First-principles data

wurtzite GaN (P63mc), Os on Ga's site, charge +3, spin 1, about C3v symmetry, nucleus: Ga with 4 N at 1.91 to 2.07 Å, 3.27 Å from the atom with the most spin, mean of 6 alike by DD-PBE0 on HSE06 geometries → CQ(⁶⁹Ga) 42.5 MHz, net spin within the atom's Voronoi cell 0.013 electrons
beta-Ga2O3 (C2/m), Be on Ga's site next to In on Ga's site, charge +1, spin 1, on the Ga site with 4 O at a mean 1.84 Å and the Ga site with 6 O at a mean 2.00 Å, about C1 symmetry, nucleus: Ga with 4 O at 1.82 to 1.93 Å, 3.2 Å from the atom with the most spin by PBEsol on HSE06 geometries (remark: the sign means little, as η is near 1) → CQ(⁶⁹Ga) 25.0 MHz